Simulation summary

Calculations on BiSr2Cs2P (P4mm, No. 99) with HSE yield a calculated energy band gap of 1.6 eV.